{"formula": "Mo2Mn4Ga3C3", "sg": "Cmcm", "xc": "r2SCAN", "atomic volume [Å³ per atom]": 12}
{"formula": "MgNi2O4", "sg": "Imma", "xc": "r2SCAN+U", "calculated band gap [eV]": 1.2}